With DFT-HSE06, we obtain for epsilon-TaN in P-62m, no. 189 a density of states within about 0.4 eV of the Fermi level of 0.072 states/eV per atom.
With r²SCAN+SOC, we obtain for Ca2VIr3 in P63/mmc, no. 194 a density of states within about 0.4 eV of the Fermi level of 0.711 states/eV per atom.
With DFT-PBEsol, we obtain for a neutral Mo-on-Ta antisite defect in Ti2TaMo2 in R-3m, no. 166 (calculated in a cell of 35 atoms) a density of states within about 0.4 eV of the Fermi level of 1.120 states/eV per atom.
With mBEEF, we obtain for Al replacing Si (site 1 of 3) in Ti3Mo2Si3C8 in P3m1, no. 156 (8.33% Al-doped) a density of states within about 0.4 eV of the Fermi level of 0.326 states/eV per atom.
With DFT-PBEsol, we obtain for Mo12PtGe3 in Pmmm, no. 47 a density of states within about 0.4 eV of the Fermi level of 0.528 states/eV per atom.
With r²SCAN+rVV10, we obtain for a neutral Ge-site vacancy in Ti2V2GeSi in P4mm, no. 99 (calculated in a cell of 24 atoms) a density of states within about 0.4 eV of the Fermi level of 0.726 states/eV per atom.
Calculations on N substituting for S (site 1 of 2) in La4PtSeS2 in P2/m (1 in 8) with SCAN+rVV10 yield a density of states within about 0.4 eV of the Fermi level of 0.639 states/eV per atom.
Calculations on RuAgO4 in C2/c, no. 15 with TM yield a density of states within about 0.4 eV of the Fermi level of 0.509 states/eV per atom.
With DFT-r2SCAN, we obtain for Ag replacing Ir in IrPd3Al4 in R3, no. 146 (substituted fraction x = 1/4) a density of states within about 0.4 eV of the Fermi level of 0.322 states/eV per atom.
Calculations on Nb replacing Mo in ZrMoZn4 in F-43m, no. 216 (substituted fraction x = 1/4) with DFT-HSE06 yield a density of states within about 0.4 eV of the Fermi level of 0.479 states/eV per atom.
With HISS, we obtain for Ta4Ni3 in Cmmm, no. 65 a density of states within about 0.4 eV of the Fermi level of 0.609 states/eV per atom.
Calculations on Sr2TaNb4CO8 in Fmm2 (middle pair) with r²SCAN+SOC yield a density of states within about 0.4 eV of the Fermi level of 0.174 states/eV per atom.
Calculations on Hf3Ta3NbC7 in P1, no. 1 with MS0 yield a density of states within about 0.4 eV of the Fermi level of 0.263 states/eV per atom.
Calculations on a neutral Mg vacancy in Mg2Ir2Si in P4/mbm (40-atom cell) with revTPSS yield a density of states within about 0.4 eV of the Fermi level of 0.362 states/eV per atom.
Calculations on Cu5Zn6 in Immm, no. 71 with DFT-HSE06 yield a density of states within about 0.4 eV of the Fermi level of 0.225 states/eV per atom.
Calculations on CsAgF3 in Cmmm with optPBE-vdW yield a density of states within about 0.4 eV of the Fermi level of 0.272 states/eV per atom.